Crystal; System; Theory; Remark; Energy relative to the wurtzite phase [meV per formula unit]
zinc blende ZnO doped with Hf on 4.17% of cation sites, charge-compensated by cation vacancies on 4.17% of cation sites; 0 GPa, Zn₄₄Hf₂O₄₈ quasirandom supercell, single configuration; r2SCAN; not checked against measurements; 2.6
layered hexagonal polymorph of BeO with its layers kept planar; relaxed lattice, no epitaxial constraint; HSE06 on r²SCAN+rVV10 geometries; not checked against measurements; 259.4
Na/In co-doped rocksalt ZnO with 16.7% Na and 16.7% In on the cation sites; 0 GPa, Zn₃₂Na₈In₈O₄₈ quasirandom supercell, single configuration; PBEsol; the same calculation in r2SCAN+rVV10 missed its lab check; 21.9
sphalerite-structure GaN:(Li,P) with 8.33 at.% Li and 8.33 at.% P relative to all cations; 0 GPa, Ga₄₀Li₄P₄N₄₈ quasirandom supercell, single configuration; LDA; not checked against measurements; -63.8
rocksalt-structured Zn₀.₆₇Mg₀.₃₃O with substitutional Be at a cation fraction of 4.17%; 0 GPa, Zn₃₀Mg₁₆Be₂O₄₈ quasirandom supercell, single configuration; LDA; the same calculation in r2SCAN+rVV10 missed its lab check; 84.8
zinc blende ZnO doped with Ce on 4.17% of cation sites, charge-compensated by cation vacancies on 4.17% of cation sites; 0 GPa, Zn₄₄Ce₂O₄₈ quasirandom supercell, single configuration; HSE06 on r²SCAN+rVV10 geometries; not checked against measurements; 22.7
layered hexagonal (held flat) GaN with Cr on 25% of the cation sites; stress-free, one quasi-random Ga36Cr12N48 cell; r2SCAN; "not checked against measurements; a structure has almost no gap, so the k-mesh may be too coarse; an electronic state is unsure"; 281.3
rock salt ZnO with Se on 4.17% of the anion sites; Zn₄₈O₄₆Se₂ periodic cell, no epitaxial constraint, relaxed lattice; r²SCAN+rVV10; this method missed its lab check; 214.8